At the SevenNet-0 (machine-learned potential) level, NiZn7 (Fm-3m) shows a lowest optical phonon at the zone centre (negative if imaginary) of 52.87 cm⁻¹. At the PBEsol level, AuAg4 (Immm) shows a lowest optical phonon at the zone centre (negative if imaginary) of 56.35 cm⁻¹. At the PBEsol level, Cu5PtNi2 (I4/mmm) shows a lowest optical phonon at the zone centre (negative if imaginary) of 109.2 cm⁻¹. According to PBEsol, Ti2CSb (P6_3/mmc) has a lowest optical phonon at the zone centre (negative if imaginary) of 80.18 cm⁻¹. According to MACE-MPA-0 (machine-learned potential), PtRuF6 (P312) has a lowest optical phonon at the zone centre (negative if imaginary) of 79.98 cm⁻¹. At the PET-OMat-S (machine-learned potential) level, MnGe3SSe3 (Cm) (remark: not the ground state) shows a lowest optical phonon at the zone centre (negative if imaginary) of 53.91 cm⁻¹. At the PET-MAD-S 1.6 (machine-learned potential) level, La2Rh2PdSn3 (Amm2) shows a lowest optical phonon at the zone centre (negative if imaginary) of 38.42 cm⁻¹. At the MACE-MPA-0+D3(BJ) (machine-learned potential) level, C4H10Br2CuN10 (P-1) (under an applied pressure of 2 GPa) shows a lowest optical phonon at the zone centre (negative if imaginary) of 55.23 cm⁻¹. According to r2SCAN, L10 NiFe (P4/mmm) has a lowest optical phonon at the zone centre (negative if imaginary) of 211.2 cm⁻¹. According to PBEsol, SbAl4PAs4 (R3m) has a lowest optical phonon at the zone centre (negative if imaginary) of -29.66 cm⁻¹. According to SevenNet-0 (machine-learned potential), K2CaTa2O7 (I4/mmm) has a lowest optical phonon at the zone centre (negative if imaginary) of -96.72 cm⁻¹. At the PBEsol level, Co2AgSn4 (R-3m) shows a lowest optical phonon at the zone centre (negative if imaginary) of 77.37 cm⁻¹. According to SevenNet-0 (machine-learned potential), CaBeAsH (P3m1) has a lowest optical phonon at the zone centre (negative if imaginary) of 140.7 cm⁻¹. According to PET-MAD-S 1.6 (machine-learned potential), BaRa2In3Si3H3 (R3) has a lowest optical phonon at the zone centre (negative if imaginary) of 50.14 cm⁻¹. According to PET-MAD-S 1.6 (machine-learned potential), MgSn2CdTe4 (P2/m) has a lowest optical phonon at the zone centre (negative if imaginary) of 28.29 cm⁻¹. According to MACE-MPA-0 (machine-learned potential), Rh4NiPtAl6 (C2/m) has a lowest optical phonon at the zone centre (negative if imaginary) of 82.78 cm⁻¹.